First-principles data

BaCd3Br8 (space group R-3m)
functional: r2SCAN+rVV10
nearest neighbours (Cd–Br): 2.79 Å
nearest neighbours (Ba–Br): 3.13 Å

Ga2CuIr2MnV2 (space group P-4m2)
functional: r²SCAN
nearest neighbours (Cu–Ga): 2.57 Å
nearest neighbours (Ir–Ga): 2.57 Å
nearest neighbours (V–Ir): 2.58 Å
nearest neighbours (V–Mn): 2.58 Å

Y5Ni2Sb (space group I4/mcm)
functional: r²SCAN
nearest neighbours (Ni–Ni): 2.84 Å
nearest neighbours (Y–Ni): 2.86 Å
nearest neighbours (Y–Sb): 3.26 Å

IrNiCsBr6 (space group P312)
functional: r2SCAN+U+rVV10
nearest neighbours (Ir–Br): 2.49 Å
nearest neighbours (Ni–Br): 2.55 Å
nearest neighbours (Cs–Br): 3.55 Å

Hf6NiIr5 (space group Immm)
functional: r²SCAN
nearest neighbours (Hf–Ir): 2.75 Å
nearest neighbours (Hf–Ni): 2.77 Å

FeCu4 (space group R-3m)
functional: r²SCAN
nearest neighbours (Cu–Cu): 2.53 Å
nearest neighbours (Fe–Fe): 2.53 Å

Ga3Co8Fe4Si (space group R-3m)
functional: r²SCAN
nearest neighbours (Co–Si): 2.37 Å
nearest neighbours (Fe–Co): 2.40 Å
nearest neighbours (Co–Ga): 2.45 Å

Au2AgCsSe2 (space group C2/m)
functional: r2SCAN+rVV10
nearest neighbours (Au–Se): 2.45 Å
nearest neighbours (Ag–Se): 2.52 Å
nearest neighbours (Cs–Se): 3.61 Å

Mg4Pd5In (space group P4/mmm)
functional: r²SCAN
nearest neighbours (Mg–Pd): 2.73 Å
nearest neighbours (Pd–In): 2.80 Å

VAsO4 (space group P2_1/c)
functional: r²SCAN
nearest neighbours (As–O): 1.66 Å
nearest neighbours (V–O): 1.84 Å

GaK3Cl6 (space group Cmc2_1)
functional: r2SCAN+rVV10
nearest neighbours (Ga–Cl): 2.17 Å
nearest neighbours (K–Cl): 2.95 Å

Ba4AsSe2 (space group Cmcm)
functional: r2SCAN+rVV10
nearest neighbours (Ba–Se): 3.21 Å
nearest neighbours (Ba–As): 3.32 Å

ReAcLi2N4 (space group Pmn2_1)
functional: r²SCAN
nearest neighbours (Re–N): 1.81 Å
nearest neighbours (Li–N): 2.02 Å
nearest neighbours (Ac–N): 2.56 Å

C30H24F8N4O8 (space group P-1)
functional: r2SCAN+rVV10
nearest neighbours (H–N): 1.04 Å
nearest neighbours (C–H): 1.08 Å
nearest neighbours (H–O): 1.12 Å
nearest neighbours (C–O): 1.22 Å
nearest neighbours (C–F): 1.33 Å
nearest neighbours (C–N): 1.34 Å

VNpTlCl6 (space group P-31c)
functional: r2SCAN+U+rVV10
nearest neighbours (V–Cl): 2.50 Å
nearest neighbours (Np–Cl): 2.75 Å
nearest neighbours (Tl–Cl): 3.14 Å

AlGa2PdSc4 (space group R-3m)
functional: r²SCAN
nearest neighbours (Sc–Pd): 2.83 Å
nearest neighbours (Sc–Ga): 2.86 Å
nearest neighbours (Sc–Al): 2.92 Å